DFT results

## LuY2CuO6 (P-1)
r²SCAN results
heat of formation: -3.1 eV/atom

## sodium strontium orthoborate (P2_1/c, #14), hydrogen interstitial defect
the study of a defect (r2SCAN, against HSE06's band edges) results
ΔE_f of the defect at midgap under optimal growth conditions for its formation: 1.45 eV

## GaVO2 (R-3m), (0001) surface
r²SCAN results
WF: 4.3 eV

## Ti3N(10-10) surface (P6_322, #182)
r²SCAN results
E_surf: 2.4 J m-2

## Li4CaO(001) surface (P4/nmm, #129)
r²SCAN results
E_surf: 0.5 J m-2

## Cu11Mg4Sn4SbTe20 (I-42m, #121), hydrogen interstitial defect
r2SCAN+rVV10 results
H binding energy (one added atom): -0.87 eV
V(host + one H atom) − V(host): 15.3 Å³
net cell magnetic moment change ΔM for one added H atom: 0.00 Bohr magnetons

## Rh2Pd6ZnIn7(112) surface (P4/mmm, #123)
r2SCAN+rVV10 results
E_surf: 1.3 J m-2

## perovskite lanthanum indium oxide(100) surface
r²SCAN results
E_surf: 1.2 J m-2

## T′-praseodymium cuprate (I4/mmm, #139)
r²SCAN results
remark: 4f moments left out
maximum magnetic moment on an individual atom: 0.48 Bohr magnetons
magnetization: 0.00 T
E(lowest non-FM order) − E(FM): -43 meV per magnetic atom
observed: ordered moment = 0.4 μB (for Cu, neutron scattering)

## Sc2W7 (I4/mmm, #139)
r²SCAN results
atomic volume: 18 Å³ per atom

## NaCrSnO4 (Pmc2_1, #26)
r²SCAN results
net spin moment: 0.0 μ_B/atom

## CaPt2In7(116) surface (I4/mmm, #139)
r²SCAN results
WF: 4.0 eV

## Cs2(N3)I(101) surface (P4/mbm, #127)
r2SCAN+rVV10 results
E_surf: 0.3 J m-2

## AgAsSe (Pnma)
r2SCAN+rVV10 results
atomic volume: 25 Å³ per atom

## Sr3PbN(211) surface (Pm-3m, #221)
r²SCAN results
E_surf: 0.7 J m-2

## Lu2NiSi6 (Cmmm)
r²SCAN results
bulk modulus: 102 GPa

## Mg5Te4Se (R3m, #160)
HSE06+D3 results
atomic volume: 24 Å³ per atom

## Sr6Cd2As2S5 (R-3m, #166)
an optimally tuned hybrid (PBE-based, with a spin-orbit correction) results
calculated difference between the minimum direct gap and the fundamental gap with the optimally tuned hybrid functional: 0.28 eV

## ScHfSb (P4/nmm, #129)
r²SCAN results
calculated E_gap: 0.0 eV

## V3Re4N6 (P-6m2), (0001) surface
GGA-PBEsol results
WF: 6.6 eV

## NaYTe2 (R-3m, #166), neutral vacant tellurium site, Te-rich regime
r2SCAN+rVV10 results
energy of formation: 4.4 eV

## Ru3Pt (R-3m), (0001) surface, sites: 2
RPA, on RPBE's structures results
RPA adsorption energy of H: -0.14 eV

## Rb2Li2HfTe4 (C222, #21)
r2SCAN+rVV10 results
heat of formation: -1.2 eV/atom

## ZnGa2Cl4(010) surface (P2_1/c, #14)
r2SCAN+rVV10 results
E_surf: 0.2 J m-2

## Mg12Be12Al3Si22P47 (P1, #1)
LAK results
theoretical density: 2.30 g/cm^3
energy relative to competing phases: 88 meV/atom

## MgTi2B6 (P6/mmm, #191)
r²SCAN results
calculated E_gap: 0.0 eV

## SrIrSi4(011) surface (Pmma, #51)
GGA-PBEsol results
WF: 3.3 eV

## LuZn8Co15S32 (R3m)
r²SCAN results
atomic volume: 16 Å³ per atom

## Ca2ZnO3 (Immm)
r²SCAN results
heat of formation: -2.5 eV/atom

## AlNb4N5 (P6_3/mmc, #194)
r²SCAN results
bulk modulus: 323 GPa

## C15 YbIr2
r2SCAN, with the LDA for the positron results
perfect-crystal positron annihilation lifetime: 134 ps

## Na3As (P63cm)
G₀W₀@r2SCAN results
offset of the lowest direct bandgap above the fundamental bandgap in one-shot GW before excitonic corrections: 0.00 eV